{"compound": "Mo3TaSe7Te", "space_group": "P1", "method": "r2SCAN+D3(BJ)", "lattice constant a [Å]": 3.373, "b-axis lattice constant [Å]": 5.841, "cell parameter along the c axis [Å]": 13.47}
{"compound": "Al3Ta5", "space_group": "Fmmm", "system": "neutral vacancy on the Al sublattice (VAl) (9-fold site), cell size N_atoms = 32", "method": "GGA-PBEsol", "D(E) averaged from about 0.4 eV below to about 0.4 eV above E_F [states/eV per atom]": 0.567}